Simulation summary

amorphous InGaZnO4 cooled from the melt at 270 K/ps, O atom (bonded to 1 In and 3 Zn; 3.21 Å from the defect) at an O vacancy with one H 4.0 Å away (charge -1; as H on metal; the missing O was bonded to 2 In and 1 Ga; the metals nearest to the vacant site are Zn at 1.7 Å, In at 2.0 Å, In at 2.5 Å, Zn at 3.0 Å and Ga at 3.5 Å) / DFT-r2SCAN (remark: not checked against measurements; a learned potential made the glass; it may ionize in a larger cell; metals trap two of the electrons, and in HSE06 such forms are almost never as stable as charge +1; without the cell's charged background, about 0.2 eV higher per unit of positive charge; with the core hole its sign may differ) / initial-state contribution to the O 1s binding energy shift from the average over O atoms in the defect-free film -0.32 eV / initial-state O 1s core-level shift (CLS) from the same atom's binding energy in the pristine structure -0.27 eV
a-InZnO (In:Zn = 1:2), O atom (bonded to 2 In and 2 Zn; 3.90 Å from the defect) at interstitial H (charge -1; as a hydroxyl; nearest metals Zn at 2.3 Å, Zn at 2.5 Å, In at 2.6 Å, In at 2.6 Å and In at 2.8 Å) / DFT-r2SCAN (remark: not checked against measurements; a learned potential made the glass; it may ionize in a larger cell; metals trap two of the electrons, and in HSE06 such forms are almost never as stable as charge +1; includes a lasting rearrangement of the glass; without the cell's charged background, about 0.2 eV higher per unit of positive charge; with the core hole its sign may differ) / initial-state contribution to the O 1s binding energy shift from the average over O atoms in the defect-free film -0.21 eV / initial-state O 1s core-level shift (CLS) from the same atom's binding energy in the pristine structure -0.12 eV
amorphous In-Ga-Zn oxide (In:Ga:Zn = 2:1:3), O atom (bonded to 3 In and 1 Ga; 2.75 Å from the defect) at interstitial H (charge +1; as a hydroxyl; nearest metals In at 2.5 Å, In at 2.6 Å, Ga at 2.6 Å, Zn at 2.7 Å and In at 2.7 Å) / DFT-r2SCAN (remark: not checked against measurements; a learned potential made the glass; without the cell's charged background, about 0.2 eV higher per unit of positive charge; with the core hole its sign may differ) / initial-state contribution to the O 1s binding energy shift from the average over O atoms in the defect-free film 0.20 eV / initial-state O 1s core-level shift (CLS) from the same atom's binding energy in the pristine structure 0.05 eV
a-InGaO (In:Ga = 1:2), O atom (bonded to 3 Ga; 3.18 Å from the defect) at interstitial H (charge +1; as a hydroxyl; nearest metals Ga at 2.2 Å, Ga at 2.4 Å, Ga at 2.5 Å, In at 2.9 Å and Ga at 3.3 Å) / DFT-r2SCAN (remark: not checked against measurements; a learned potential made the glass; without the cell's charged background, about 0.2 eV higher per unit of positive charge; with the core hole its sign may differ) / initial-state contribution to the O 1s binding energy shift from the average over O atoms in the defect-free film 0.11 eV / initial-state O 1s core-level shift (CLS) from the same atom's binding energy in the pristine structure -0.20 eV
a-InGaZnO (In:Ga:Zn = 1:2:1), O atom (bonded to 1 Ga and 2 Zn; 2.84 Å from the defect) at interstitial H (charge +1; as a hydroxyl; nearest metals Ga at 2.5 Å, Zn at 2.5 Å, Zn at 2.6 Å, In at 2.8 Å and Ga at 3.0 Å) / DFT-r2SCAN (remark: not checked against measurements; a learned potential made the glass; without the cell's charged background, about 0.2 eV higher per unit of positive charge; with the core hole its sign may differ) / initial-state contribution to the O 1s binding energy shift from the average over O atoms in the defect-free film -0.32 eV / initial-state O 1s core-level shift (CLS) from the same atom's binding energy in the pristine structure 0.05 eV
a-InGaZnO (In:Ga:Zn = 2:1:2), O atom (bonded to 3 In and 1 Zn; 2.45 Å from the defect) at an O vacancy with one H 2.1 Å away (charge -1; as H on metal; the missing O was bonded to 3 In and 1 Zn; the metals nearest to the vacant site are Zn at 1.7 Å, In at 1.7 Å, In at 2.1 Å, In at 2.6 Å and Zn at 3.6 Å) / DFT-r2SCAN (remark: not checked against measurements; a learned potential made the glass; it may ionize in a larger cell; metals trap two of the electrons, and in HSE06 such forms are almost never as stable as charge +1; without the cell's charged background, about 0.2 eV higher per unit of positive charge; with the core hole its sign may differ) / initial-state contribution to the O 1s binding energy shift from the average over O atoms in the defect-free film -0.14 eV / initial-state O 1s core-level shift (CLS) from the same atom's binding energy in the pristine structure -0.57 eV
a-InZnO (In:Zn = 1:1), O atom (bonded to 2 In and 2 Zn; 3.95 Å from the defect) at interstitial H (charge -1; as H on metal; nearest metals Zn at 1.7 Å, In at 1.9 Å, Zn at 2.9 Å, Zn at 3.3 Å and Zn at 3.4 Å) / DFT-r2SCAN (remark: not checked against measurements; a learned potential made the glass; usually not the lowest form at this charge; includes a lasting rearrangement of the glass; without the cell's charged background, about 0.2 eV higher per unit of positive charge; with the core hole its sign may differ) / initial-state contribution to the O 1s binding energy shift from the average over O atoms in the defect-free film 0.42 eV / initial-state O 1s core-level shift (CLS) from the same atom's binding energy in the pristine structure 0.16 eV
amorphous Ga2O3, O atom (bonded to 3 Ga; 3.36 Å from the defect) at interstitial H (charge -1; as a hydroxyl; nearest metals Ga at 2.4 Å, Ga at 2.5 Å, Ga at 2.6 Å, Ga at 2.6 Å and Ga at 2.9 Å) / DFT-r2SCAN (remark: not checked against measurements; a learned potential made the glass; metals trap two of the electrons; includes a lasting rearrangement of the glass; without the cell's charged background, about 0.2 eV higher per unit of positive charge; with the core hole its sign may differ) / initial-state contribution to the O 1s binding energy shift from the average over O atoms in the defect-free film -0.01 eV / initial-state O 1s core-level shift (CLS) from the same atom's binding energy in the pristine structure -0.21 eV
amorphous In-Ga-Zn oxide (In:Ga:Zn = 1:3:6), O atom (bonded to 1 Ga and 3 Zn; 3.95 Å from the defect) at an O vacancy with one H 4.0 Å away (charge -1; as H on metal; the missing O was bonded to 2 Ga and 2 Zn; the metals nearest to the vacant site are Ga at 1.3 Å, Zn at 1.8 Å, Zn at 2.0 Å, Zn at 3.1 Å and Ga at 3.6 Å) / DFT-r2SCAN (remark: not checked against measurements; a learned potential made the glass; metals trap two of the electrons, and in HSE06 such forms are almost never as stable as charge +1; includes a lasting rearrangement of the glass; without the cell's charged background, about 0.2 eV higher per unit of positive charge; with the core hole its sign may differ) / initial-state contribution to the O 1s binding energy shift from the average over O atoms in the defect-free film -0.17 eV / initial-state O 1s core-level shift (CLS) from the same atom's binding energy in the pristine structure -0.16 eV
a-InGaZnO (In:Ga:Zn = 3:2:1), O atom (bonded to 3 In; 1.90 Å from the defect) at interstitial H (charge +1; as a hydroxyl; nearest metals Ga at 2.4 Å, In at 2.5 Å, In at 2.8 Å, In at 2.9 Å and In at 3.0 Å) / DFT-r2SCAN (remark: not checked against measurements; a learned potential made the glass; without the cell's charged background, about 0.2 eV higher per unit of positive charge; with the core hole its sign may differ) / initial-state contribution to the O 1s binding energy shift from the average over O atoms in the defect-free film -0.01 eV / initial-state O 1s core-level shift (CLS) from the same atom's binding energy in the pristine structure 0.43 eV
amorphous In-Ga-Zn oxide (In:Ga:Zn = 10:1:1), O atom (neighbours In at 2.12 Å (which has 5 O), In at 2.13 Å (6 O), In at 2.22 Å (4 O), In at 2.52 Å (6 O); 3.56 Å from the defect) at an O vacancy holding one H (charge -1; as H on metal; the missing O was bonded to 3 In; nearest metals In at 1.8 Å, In at 2.2 Å, In at 2.2 Å, In at 2.9 Å and In at 3.6 Å) / DFT-r2SCAN (remark: not checked against measurements; a learned potential made the glass; it may ionize in a larger cell; metals trap two of the electrons, and in HSE06 such forms are almost never as stable as charge +1; without the cell's charged background, about 0.2 eV higher per unit of positive charge; with the core hole its sign may differ) / initial-state contribution to the O 1s binding energy shift from the average over O atoms in the defect-free film -0.41 eV / initial-state O 1s core-level shift (CLS) from the same atom's binding energy in the pristine structure -0.43 eV
amorphous Ga-Zn oxide (Ga:Zn = 1:1), O atom (bonded to 2 Ga and 1 Zn; 3.02 Å from the defect) at an O vacancy holding one H (charge +1; as H on metal; the missing O was bonded to 2 Ga and 1 Zn; nearest metals Ga at 1.8 Å, Zn at 2.1 Å, Ga at 2.8 Å, Zn at 2.9 Å and Ga at 3.2 Å) / DFT-r2SCAN (remark: not checked against measurements; a learned potential made the glass; without the cell's charged background, about 0.2 eV higher per unit of positive charge; with the core hole its sign may differ) / initial-state contribution to the O 1s binding energy shift from the average over O atoms in the defect-free film 0.59 eV / initial-state O 1s core-level shift (CLS) from the same atom's binding energy in the pristine structure 0.05 eV
a-GaZnO (Ga:Zn = 1:2), O atom (bonded to 1 Ga and 2 Zn; 3.05 Å from the defect) at interstitial H (charge +1; as a hydroxyl; nearest metals Zn at 2.4 Å, Ga at 2.4 Å, Zn at 2.5 Å, Zn at 2.7 Å and Ga at 2.9 Å) / DFT-r2SCAN (remark: not checked against measurements; a learned potential made the glass; without the cell's charged background, about 0.2 eV higher per unit of positive charge; with the core hole its sign may differ) / initial-state contribution to the O 1s binding energy shift from the average over O atoms in the defect-free film -0.15 eV / initial-state O 1s core-level shift (CLS) from the same atom's binding energy in the pristine structure 0.47 eV
amorphous In-Ga oxide (In:Ga = 1:5), O atom (bonded to 3 Ga; 2.73 Å from the defect) at an O vacancy (charge +2; the missing O was bonded to 3 Ga; nearest metals Ga at 2.2 Å, Ga at 2.3 Å, Ga at 2.3 Å, Ga at 3.4 Å and In at 3.4 Å) / DFT-r2SCAN (remark: not checked against measurements; a learned potential made the glass; without the cell's charged background, about 0.2 eV higher per unit of positive charge; with the core hole its sign may differ) / initial-state contribution to the O 1s binding energy shift from the average over O atoms in the defect-free film 0.74 eV / initial-state O 1s core-level shift (CLS) from the same atom's binding energy in the pristine structure 0.60 eV
a-InGaZnO (In:Ga:Zn = 1:4:1), O atom (bonded to 1 In and 2 Ga; 2.89 Å from the defect) at interstitial H (charge -1; as H on metal; nearest metals In at 1.9 Å, In at 2.1 Å, Ga at 2.8 Å, In at 3.0 Å and Ga at 3.0 Å) / DFT-r2SCAN (remark: not checked against measurements; a learned potential made the glass; usually not the lowest form at this charge; without the cell's charged background, about 0.2 eV higher per unit of positive charge; with the core hole its sign may differ) / initial-state contribution to the O 1s binding energy shift from the average over O atoms in the defect-free film -0.15 eV / initial-state O 1s core-level shift (CLS) from the same atom's binding energy in the pristine structure -0.25 eV
a-InGaZnO (In:Ga:Zn = 1:1:4), O atom (bonded to 1 In and 3 Zn; 3.52 Å from the defect) at an O vacancy holding two H (charge +2; as one H on metal and a hydroxyl; the missing O was bonded to 2 In and 2 Zn; nearest metals In at 1.9 Å, Zn at 2.1 Å, Zn at 2.2 Å, Ga at 3.1 Å and In at 3.2 Å) / DFT-r2SCAN (remark: not checked against measurements; a learned potential made the glass; without the cell's charged background, about 0.2 eV higher per unit of positive charge; with the core hole its sign may differ) / initial-state contribution to the O 1s binding energy shift from the average over O atoms in the defect-free film -0.03 eV / initial-state O 1s core-level shift (CLS) from the same atom's binding energy in the pristine structure 0.29 eV
amorphous Ga-Zn oxide (Ga:Zn = 5:1), O atom (bonded to 3 Ga; 2.77 Å from the defect) at an O vacancy holding one H (charge -1; as H on metal; the missing O was bonded to 3 Ga and 1 Zn; nearest metals Ga at 1.6 Å, Ga at 1.7 Å, Ga at 2.3 Å, Zn at 2.6 Å and Ga at 3.4 Å) / DFT-r2SCAN (remark: not checked against measurements; a learned potential made the glass; metals trap two of the electrons; without the cell's charged background, about 0.2 eV higher per unit of positive charge; with the core hole its sign may differ) / initial-state contribution to the O 1s binding energy shift from the average over O atoms in the defect-free film 0.11 eV / initial-state O 1s core-level shift (CLS) from the same atom's binding energy in the pristine structure -0.01 eV
a-InZnO (In:Zn = 5:1), O atom (bonded to 3 In and 1 Zn; 3.99 Å from the defect) at interstitial H (charge -1; as H on metal; nearest metals In at 1.9 Å, In at 1.9 Å, In at 3.2 Å, In at 3.2 Å and In at 3.5 Å) / DFT-r2SCAN (remark: not checked against measurements; a learned potential made the glass; usually not the lowest form at this charge; includes a lasting rearrangement of the glass; without the cell's charged background, about 0.2 eV higher per unit of positive charge; with the core hole its sign may differ) / initial-state contribution to the O 1s binding energy shift from the average over O atoms in the defect-free film -0.24 eV / initial-state O 1s core-level shift (CLS) from the same atom's binding energy in the pristine structure -0.10 eV
a-InGaZnO (In:Ga:Zn = 3:1:1), O atom (bonded to 3 In and 1 Zn; 3.14 Å from the defect) at an O vacancy (charge +2; the missing O was bonded to 2 In and 1 Ga; nearest metals Ga at 1.8 Å, In at 2.0 Å, In at 2.5 Å, In at 3.4 Å and Zn at 3.5 Å) / DFT-r2SCAN (remark: not checked against measurements; a learned potential made the glass; includes a lasting rearrangement of the glass; without the cell's charged background, about 0.2 eV higher per unit of positive charge; with the core hole its sign may differ) / initial-state contribution to the O 1s binding energy shift from the average over O atoms in the defect-free film 0.07 eV / initial-state O 1s core-level shift (CLS) from the same atom's binding energy in the pristine structure 0.12 eV
a-InZnO (In:Zn = 2:1), O atom (bonded to 3 In and 1 Zn; 3.29 Å from the defect) at an O vacancy with one H 2.8 Å away (charge -1; as H on metal; the missing O was bonded to 3 In; the metals nearest to the vacant site are In at 1.4 Å, Zn at 2.0 Å, Zn at 2.4 Å, In at 2.5 Å and Zn at 3.2 Å) / DFT-r2SCAN (remark: not checked against measurements; a learned potential made the glass; the structure isn't a minimum in HSE06; it may ionize in a larger cell; metals trap two of the electrons, and in HSE06 such forms are almost never as stable as charge +1; without the cell's charged background, about 0.2 eV higher per unit of positive charge; with the core hole its sign may differ) / initial-state contribution to the O 1s binding energy shift from the average over O atoms in the defect-free film 0.31 eV / initial-state O 1s core-level shift (CLS) from the same atom's binding energy in the pristine structure 0.06 eV
amorphous In-Ga-Zn oxide (In:Ga:Zn = 2:3:1), O atom (bonded to 2 In and 1 Zn; 2.43 Å from the defect) at an O vacancy holding two H (charge +2; as one H on metal and a hydroxyl; the missing O was bonded to 2 In and 1 Ga; nearest metals Ga at 1.8 Å, In at 2.1 Å, In at 2.5 Å, Ga at 2.9 Å and Zn at 3.1 Å) / DFT-r2SCAN (remark: not checked against measurements; a learned potential made the glass; without the cell's charged background, about 0.2 eV higher per unit of positive charge; with the core hole its sign may differ) / initial-state contribution to the O 1s binding energy shift from the average over O atoms in the defect-free film 0.10 eV / initial-state O 1s core-level shift (CLS) from the same atom's binding energy in the pristine structure 0.47 eV
a-GaZnO (Ga:Zn = 2:1), O atom (neighbours Ga at 1.85 Å (which has 4 O), Ga at 1.87 Å (4 O), Ga at 1.92 Å (4 O); 3.99 Å from the defect) at an O vacancy (charge +2; the missing O was bonded to 2 Ga and 1 Zn; nearest metals Ga at 2.1 Å, Zn at 2.1 Å, Ga at 2.5 Å, Zn at 2.8 Å and Ga at 3.1 Å) / DFT-r2SCAN (remark: not checked against measurements; a learned potential made the glass; includes a lasting rearrangement of the glass; without the cell's charged background, about 0.2 eV higher per unit of positive charge; with the core hole its sign may differ) / initial-state contribution to the O 1s binding energy shift from the average over O atoms in the defect-free film 0.42 eV / initial-state O 1s core-level shift (CLS) from the same atom's binding energy in the pristine structure 0.78 eV
amorphous In-Zn oxide (In:Zn = 1:3), O atom (bonded to 1 In and 3 Zn; 2.88 Å from the defect) at interstitial H (charge -1; as H on metal; nearest metals Zn at 1.6 Å, In at 1.9 Å, Zn at 2.7 Å, Zn at 3.0 Å and Zn at 3.1 Å) / DFT-r2SCAN (remark: not checked against measurements; a learned potential made the glass; usually not the lowest form at this charge; without the cell's charged background, about 0.2 eV higher per unit of positive charge; with the core hole its sign may differ) / initial-state contribution to the O 1s binding energy shift from the average over O atoms in the defect-free film -0.01 eV / initial-state O 1s core-level shift (CLS) from the same atom's binding energy in the pristine structure -0.11 eV
a-InGaZnO (In:Ga:Zn = 5:1:6), O atom (bonded to 2 In and 2 Zn; 2.92 Å from the defect) at an O vacancy holding one H (charge +1; as H on metal; the missing O was bonded to 3 In and 1 Zn; nearest metals Zn at 2.0 Å, In at 2.3 Å, In at 2.4 Å, In at 2.8 Å and In at 2.8 Å) / DFT-r2SCAN (remark: not checked against measurements; a learned potential made the glass; without the cell's charged background, about 0.2 eV higher per unit of positive charge; with the core hole its sign may differ) / initial-state contribution to the O 1s binding energy shift from the average over O atoms in the defect-free film 0.09 eV / initial-state O 1s core-level shift (CLS) from the same atom's binding energy in the pristine structure -0.04 eV